DFT-r2SCAN predicts that rhombohedral B2NP (R3m) (+1.5% biaxial strain in the (0001) plane) (remark: without LO-TO splitting) has a maximum zone-center phonon frequency (no LO-TO splitting) of 1096 cm-1. DFT-PBEsol gives ZnGa2ZrN4 (I-4) (remark: without LO-TO splitting) a maximum zone-center phonon frequency (no LO-TO splitting) of 692 cm-1.